compound & system & functional & remark & result \\
\hline
H$_2$ on Al-terminated γ-TiAl(110) & - & r2SCAN+rVV10//rev-vdW-DF2 & the same calculation in rev-vdW-DF2 missed its lab check; the slab's lower magnetic state isn't used & adsorption energy ΔE$_{ads}$ (exothermic negative) -0.04 eV \\
SiMe3F adsorbed on α-cristobalite SiO2(101) with 2.4 OSiMe3 and 2.4 OH per nm² & adsorbed without dissociation, 0.61/nm² & HSE06-D3//r2SCAN+rVV10 & not checked against measurements; distant slab atoms move, so it may depend on the cell's size; one of several forms of this termination & adsorbate binding energy E$_b$ (more negative = stronger binding) -0.48 eV \\